DFT results

According to SCAN+rVV10, the (100) face of TiV2WN2 (titanium vanadium tungsten nitride) [Imm2, no. 44] (3.9 Å thick) has a computed band gap of 0.0 eV.
According to DFT (LDA), Ta3W4N7 [P-6m2] has a density of states within about 0.4 eV of the Fermi level of 0.414 states/eV per atom.